Simulation summary

Task: estimate the DFT (PBEsol) result for monoclinic TiNb$_{5}$N$_{3}$ (space group #8).
Answer: electron-phonon coupling constant λ 0.291 and 300 K electron mean free path 7.600 nm

Task: estimate the r2SCAN meta-GGA result for monoclinic InAlBP$_{3}$ (space group #8) (on the lattice of InAlBAs3) (remark: doubtful: the result may have an error that comes from the set-up or the analysis).
Answer: first-shell ⟨d⟩ at the P site 2.286 Å

Task: estimate the mBEEF result for IrCoCu2Al4 (space group Cmm2).
Answer: average volume per atom 12.6 Å³/atom

Q: What does DFT (PBEsol) give for cubic Na$_{3}$OI (space group #221)?
A: The min. optical phonon freq. at Γ (imag. as negative) is 100.3 cm-1, the lattice thermal conductivity at 300 K, averaged over x, y and z is 2.107 W m⁻¹ K⁻¹ and the κ$_{l}$,avg (300 K, no isotope scattering) is 2.108 W m⁻¹ K⁻¹.